Computed values

optB88-vdW run on La4Zn4Ge2InSn (space group Imm2) (remark: doubtful: it includes the strain energy of another functional's geometry) finished: alloy formation enthalpy from the P-6m2 parent compounds La2Zn2GeSn and La2Zn2GeIn = 3.138 meV/atom